First-principles data

When the nitrogen-vacancy pair (N_O–v_O) in monoclinic HfO₂ [P2₁/c] (O sites: CN = 4 to Hf, d_avg = 2.20 Å, and CN = 4 to Hf, d_avg = 2.20 Å, M = 0 μB (q = -1), 1 μB (q = -2), metastable at q = -2) is calculated with HISS (remark: the pair isn't bound at some charges; the host also self-traps holes; such values missed their lab check), the emission bandwidth at 0 K for hole capture by a center of charge -2 is 0.48 eV.

When the bismuth-carbon pair (Bi_Ge–C_Ge) in diamond-cubic Ge [Fd3̄m] (M_tot = 1 μ_B at q = 0, M_tot = 0 μ_B at q = -1) is calculated with HISS (remark: such values missed their lab check), the emission bandwidth at 0 K for hole capture by a center of charge -1 is 0.14 eV.

When substitutional carbon on the oxygen site in bixbyite In₂O₃ (M_tot = 0 μ_B at q = +6, M_tot = 1 μ_B at q = +5) is calculated with DFT-HSE06 (remark: it has rearranged away from the named sites; one charge is never the lowest (negative U); an unsure charge correction; the host also self-traps holes; such values missed their lab check), the emission bandwidth at 0 K for hole capture by a center of charge +5 is 0.40 eV.

When Pd on Ga's site in zinc-blende GaAs [F-43m] (net spin 3 μB at charge 0 and 2 μB at charge -1) is calculated with HISS (remark: the spin is unsure; such values missed their lab check), the emission FWHM at 0 K for electron capture in charge state 0 is 0.10 eV and the emission bandwidth at 0 K for hole capture by a center of charge -1 is 0.12 eV.

We ran DFT-HSE06 on substitutional bismuth on the yttrium site in cubic Y₂O₃ (Y sublattice position coordinated by 6 O atoms, mean separation 2.28 Å, total spin magnetization 0 μB (charge state -2), 1 μB (charge state -3), metastable state of the -3 defect) (remark: one charge is never the lowest (negative U); one charge would lose its carrier to a band; the host also self-traps holes; such values missed their lab check) and found that its emission bandwidth at 0 K for hole capture by a center of charge -3 is 0.50 eV.

When the oxygen-hydrogen pair (O_N–Hᵢ) in w-AlN (M_tot = 1 μ_B at q = +1, M_tot = 0 μ_B at q = 0) is calculated with DD-r2SCAN (remark: one charge is never the lowest (negative U); such values missed their lab check), the emission FWHM at 0 K for electron capture in charge state +1 is 0.86 eV.

We ran HISS on Mg on Si's site next to Si on N's site in beta-Si3N4 [P63/m] (on the N site with 3 Si neighbours at a mean 1.73 Å, net spin 1 μB at charge +2 and 0 μB at charge +1, in a metastable form at charge +2) (remark: such values missed their lab check) and found that its emission FWHM at 0 K for electron capture in charge state +2 is 0.71 eV and its emission bandwidth at 0 K for hole capture by a center of charge +1 is 0.62 eV.

We ran DFT-r2SCAN on Mo on Ga's site in β-Ga2O3 [C2/m] (on the Ga site with 6 O neighbours at a mean 2.00 Å, net spin 1 μB at charge +2 and 2 μB at charge +1) (remark: such values missed their lab check) and found that its emission FWHM at 0 K for electron capture in charge state +2 is 0.52 eV.

We ran DD-r2SCAN on the arsenic-carbon pair (As_Si–C_O) in α-quartz SiO₂ [P3₂21] (M_tot = 0 μ_B at q = +1, M_tot = 1 μ_B at q = 0) (remark: it has rearranged away from the named sites; the same atoms are lower as another defect; such values missed their lab check) and found that its emission FWHM at 0 K for electron capture in charge state +1 is 0.68 eV and its emission bandwidth at 0 K for hole capture by a center of charge 0 is 0.69 eV.

We ran DFT-r2SCAN on substitutional iron on the silicon site in 4H-SiC (at a hexagonal (h) Si lattice site, total spin moment 5 μB in the -1 charge state and 4 μB in the -2 charge state) (remark: one charge would lose its carrier to a band; such values missed their lab check) and found that its emission bandwidth at 0 K for hole capture by a center of charge -2 is 0.34 eV.

We ran HISS on Bi on Si's site in Si2N2O [Cmc21] (net spin 0 μB at charge +1 and 1 μB at charge 0) (remark: such values missed their lab check) and found that its emission FWHM at 0 K for electron capture in charge state +1 is 0.53 eV and its emission bandwidth at 0 K for hole capture by a center of charge 0 is 0.56 eV.

We ran DD-r2SCAN on substitutional molybdenum on the cadmium site in zinc-blende CdTe (M_tot = 2 μ_B at q = +2, M_tot = 3 μ_B at q = +1) (remark: such values missed their lab check) and found that its emission FWHM at 0 K for electron capture in charge state +2 is 0.12 eV.